Computed values

Within DFT-PBEsol, ScYC3N6 (space group Cm, #8) (1/1 superlattice) is found to have a median photon energy hν for optical transitions of 5.997 eV. Rb6TeSe5 (space group P31m, #157) was studied in DFT-PBEsol, where its median photon energy hν for optical transitions equals 5.451 eV. Within DFT-PBEsol, chalcopyrite GaCuS2 (space group I-42d, #122) is found to have a median photon energy hν for optical transitions of 4.796 eV. Within sX-LDA, V2BiInO8 (space group I-4, #82) (1/1 superlattice) is found to have a median photon energy hν for optical transitions of 7.189 eV. CuBSeS (space group P-4, #81) (2/2 superlattice) was studied in DFT-HSE06, where its median photon energy hν for optical transitions equals 6.802 eV. ordered Sn0.5Ge0.5Se2 (space group I-4, #82) (3/3 superlattice) was studied in DFT-PBEsol, where its median photon energy hν for optical transitions equals 4.229 eV. Within mTASK, Al2SeSBr2 (space group Pm, #6) is found to have a median photon energy hν for optical transitions of 9.814 eV. Within B3LYP, ordered Ga2Se2Te0.5S0.5 (space group Imm2, #44) (1/1 superlattice) is found to have a median photon energy hν for optical transitions of 6.436 eV. Within HSE06+BSE, Ga2SSe2 (space group I41md, #109) is found to have a median photon energy hν for optical transitions of 5.468 eV. Within DFT-PBEsol, AgLaO3 (space group Ama2, #40) is found to have a median photon energy hν for optical transitions of 3.836 eV. Within TASK, cubic LaAlO3 (space group Pm-3m) is found to have a median photon energy hν for optical transitions of 10.77 eV. Within HSE06+D3(BJ), GeSeS (space group Pmmn, #59) (4/4 superlattice) is found to have a median photon energy hν for optical transitions of 6.404 eV. PbSeS (space group P21212, #18) (2/2 superlattice) was studied in HLE16, where its median photon energy hν for optical transitions equals 4.474 eV. Within MVS, GeSe2 (space group I-42d) is found to have a median photon energy hν for optical transitions of 5.761 eV. Within N12-SX, Cs6TeSe5 (space group P31m, #157) is found to have a median photon energy hν for optical transitions of 7.074 eV. Within r²SCAN+rVV10, ordered K0.5Na0.5NbO3 (space group P4mm, #99) (1/1 superlattice) is found to have a median photon energy hν for optical transitions of 6.035 eV.